{"compound": "N3 Nb1 Ti1 Zr1", "space_group": "Imm2", "method": "DFT (PBEsol)", "DOS near EF (about ±0.2 eV) [states/eV per atom]": 0.392}
{"compound": "Al12 Nb1", "space_group": "Im-3", "system": "(001)-oriented surface, slab thickness = 3.8 Å", "method": "DFT-LDA", "DOS near EF (about ±0.2 eV) [states/eV per atom]": 0.695}